An N atom (in C6H18N3Zr; bonded to 2 C and Zr; one of 3 alike) of the adsorbed product of the step O-H* + Zr(NMe2)4 → O-Zr(NMe2)3* + HNMe2 on amorphous HfO2 with 6.7 OH per nm² (coverage 0.84 per nm²) was studied in r2SCAN+rVV10 (remark: one small patch, and a learned potential made the glass; the product may have lower forms), where its bond length N-C equals 1.45 Å, its bond length N-Zr equals 2.09 Å and its height above the adsorbate-free surface's top heavy atom equals 1.4 Å.